Crystal, Symmetry, Theory, Result
CsLuZnSe3, Cmcm, HSE, calculated bandgap 3.08 eV
EuNi5, No. 191, GGA-PBE, magnetic moment per atom 0.75 μB per atom
Cs3Pd2O4, No. 63, r2SCAN+rVV10, E_form -1.18 eV per atom
Tl3BO3 (thallium(I) orthoborate), No. 176, GGA-PBE, calculated lowest direct bandgap 1.34 eV
Pb2PtI6, No. 14, HSE, calculated bandgap 1.78 eV
NaBaVO4 (sodium barium orthovanadate), No. 156, r2SCAN+rVV10, ρ 4.34 g cm⁻³; energy relative to the most stable decomposition products 21 meV/atom; E_coh 5.67 eV per atom
CsMnF4, No. 127, r²SCAN, E_form -3.01 eV per atom
K3ZnPH2, No. 160, r²SCAN, ρ 2.17 g cm⁻³; energy relative to the most stable decomposition products 12 meV/atom; E_coh 2.14 eV per atom